First-principles data

rev-vdW-DF2//r2SCAN+rVV10 run on fluorinated α-Al2O3(0001) with 10.2 F/nm², reaction Al* + 3 F* + 3 HNMe2(g) → Al vacancy + Al(NMe2)3(g) + 3 HF(g) at a top Al atom (originally bonded to 3 F and 3 O), reconstructed surface, 1.37 nm² cell (remark: r2SCAN+rVV10 missed its lab check on which materials etch; the starting site has a lower form; the surface has many rebuilt forms, and lower ones may exist) finished: overall reaction energy per atom removed = 7.05 eV
rev-vdW-DF2 run on benzene adsorbed on bare Mo(110), associative (non-dissociative) adsorption at 0.89 nm⁻² (remark: the same calculation in r2SCAN+rVV10 missed its lab check) finished: adsorption energy (negative if bound) = -2.52 eV
HISS run on IGZO (P2/m), pair made of W on the In site and H at an interstitial site, cation-ordered model, 6-fold O-coordinated In site, mean neighbour distance 2.19 Å, spin moment 1 μB at charge +3 and 2 μB at charge +2 (remark: the pair isn't bound at some charges; such barriers missed their lab check, and real ones can be far lower) finished: Marcus capture barrier (electron capture at charge +3) = 0.01 eV, Marcus capture barrier (hole capture at charge +2) = 0.82 eV
transition-state theory on HSE06-D3(BJ)//r2SCAN+rVV10 run on amorphous Si3N4 with 4.3 NH2 and 4.3 NH per 100 Å² of surface, reaction N-H* + Hf(NEtMe)4 → N-Hf(NEtMe)3* + HNEtMe (Hf(NEtMe)4 = tetrakis(ethylmethylamido)hafnium) at a full inhibitor layer of acetylacetone (enol) (bound by Hacac + NH2* → C5H7O2* + NH3; 3.4 per nm²), 1.16 nm² supercell, gas pressure 10 Pa (remark: not checked against measurements; from a constrained structure, not a true saddle; its edge-sharing tetrahedra may be unusually reactive; one patch of a glass that a learned potential made; the slab has a lower form; with estimated vibrations) finished: log10 of the rate constant of the reaction from the adsorbed state in s⁻¹ (250 °C) = -63.5
r2SCAN+rVV10 run on AlMe3 adsorbed on hydroxylated bixbyite In2O3(111), with 3.4 bridging OH per nm², associative (non-dissociative) adsorption at 0.56 nm⁻² (remark: at best metastable, as a reacted form is lower in r2SCAN+rVV10) finished: deformation energy of the surface = 0.34 eV, deformation energy of the adsorbate = 0.86 eV, interaction energy of the deformed adsorbate and surface = -3.39 eV, nonlocal dispersion term of the adsorption energy = -0.44 eV
r2SCAN+rVV10//rev-vdW-DF2 run on loss of one H atom from adsorbed CH2CHC(O)CHCCHC to the Ni(111) surface, leaving CHCHC(O)CHCCHC* and H* (remark: the same calculation in rev-vdW-DF2 missed its lab check) finished: activation barrier from the adsorbed reactant = 1.00 eV
RPBE on rescaled r2SCAN geometries run on molybdenum disilicide (I4/mmm), free-standing (001) nanofilm (thickness 0.78 nm), 6-atomic-layer slab, both surfaces Si-terminated, unrelaxed spacing of 1.29 Å to the subsurface Mo layer, T = 300 K, transport along [010] (remark: not checked against measurements; very sensitive to the Fermi level) finished: ballistic conductance per width (Fermi level shifted by -0.2 eV) = 7.94 G₀/nm, ballistic conductance per width (Fermi level shifted by -0.1 eV) = 5.41 G₀/nm, ballistic conductance per width (Fermi level shifted by +0.1 eV) = 5.60 G₀/nm, ballistic conductance per width (Fermi level shifted by +0.2 eV) = 7.06 G₀/nm
r2SCAN meta-GGA run on amorphous phase of In-Ga-Zn-O with 3:1:2 cation stoichiometry, O atom (bonded to 2 In, 1 Ga and 1 Zn; 3.10 Å from the defect) at an O vacancy (charge +2; the missing O was bonded to 1 In, 1 Ga and 2 Zn; nearest metals Zn at 2.3 Å, In at 2.7 Å, Zn at 2.7 Å, Ga at 2.9 Å and Ga at 3.3 Å) (remark: not checked against measurements; a learned potential made the glass; without the cell's charged background, about 0.2 eV higher per unit of positive charge; with the core hole its sign may differ) finished: initial-state O 1s binding-energy shift (relative to its element's mean in the defect-free film) = 0.21 eV, initial-state O 1s binding-energy shift (relative to the same atom without the defect) = 0.01 eV